{"formula": "180° DW on (213̄0) in wurtzite-type Al₀.₈₃₃Sc₀.₁₆₇N", "case": "IDB* with kinks 2.5 u.c. apart, migration step = shift of the existing kinks, one random sample, N = 216 sites", "xc": "r2SCAN+rVV10", "lattice constant a (of a single domain) [Å]": 3.178, "lattice constant c (of a single domain) [Å]": 5.009}
{"formula": "the reaction MoO2(acac)2(g) + 2 O2(g) → Mo(s) + 10 CO(g) + 7 H2(g)", "case": "acac: acetylacetonate", "xc": "CCSD(T) with measured sublimation enthalpies", "reaction enthalpy at 298 K [eV]": 0.79}
{"formula": "CF₄(ads) on Si₀.₅Ge₀.₅(100)-(2×1)-H, with two H per dimer, one on each atom", "case": "0.82 intact molecules per nm²", "xc": "r2SCAN+rVV10", "remark": "one random arrangement of the alloy", "net Bader charge on the adsorbate [e]": -0.04, "vacuum level shift on adsorption [eV]": -0.02}
{"formula": "the aqueous cleavage of the Ge-O bond of GeH2(SiH3)-OH (a cluster model of SiGe) by HF with H3O⁺", "case": "3 further explicit waters, etchant at 1 mol/L, its parts already together, associative path", "xc": "r2SCAN-D4/SMD//B3LYP-D4", "remark": "this method missed its lab check; no saddle was found, so a constrained structure stands in for it", "Gibbs energy of the first transition state relative to the separated reactants (Ge-F forms and H transfer, 25 °C) [kJ/mol]": 34.9, "Gibbs energy of the second transition state relative to the separated reactants (Ge-O breaks, 25 °C) [kJ/mol]": 19.6}
{"formula": "fluorosilicate glass (SiOF) with 7% F (modelled as Si36F8O68)", "case": "reaction Si-F + HBr → Si-Br + HF of one molecule with one Si-F bond, at one 1.58 Å bond picked for a low product, with the attacked Si bonded to 1 F and 3 O, and the leaving F to 1 Si", "xc": "PBE0-D3(BJ) on r2SCAN+rVV10 geometries", "remark": "the glass is a bond-switching model", "calculated gap of the cell at Γ (before the molecule comes) [eV]": 8.45, "calculated gap of the cell at Γ (with the molecule beside it, before it reacts) [eV]": 7.06, "calculated gap of the cell at Γ (at the transition state) [eV]": 7.71, "calculated gap of the cell at Γ (in the product) [eV]": 7.66}
{"formula": "TiF₃(NH₃) + F channel of gas-phase TiF₄(NH₃) dissociation", "xc": "r2SCAN-D4//ωB97X-D3(BJ)", "remark": "not checked against measurements", "bond dissociation energy at 0 K [eV]": 5.92}
{"formula": "Al adatom on Al-terminated D023 Al3Zr(110)", "case": "most stable termination, unreconstructed", "xc": "RPBE", "remark": "not checked against measurements", "effective formation energy (against the bulk, stoichiometric crystal at 300 °C) [eV]": 0.29}
{"formula": "gaseous SbH2F", "case": "name: fluorodihydridoantimony", "xc": "ωB97X-D3(BJ)", "harmonic wavenumber (mode 1 of 6 in ascending order) [cm-1]": 615, "harmonic wavenumber (mode 2 of 6 in ascending order) [cm-1]": 654, "harmonic wavenumber (mode 3 of 6 in ascending order) [cm-1]": 689, "harmonic wavenumber (mode 4 of 6 in ascending order) [cm-1]": 874, "harmonic wavenumber (mode 5 of 6 in ascending order) [cm-1]": 2000, "harmonic wavenumber (mode 6 of 6 in ascending order) [cm-1]": 2001}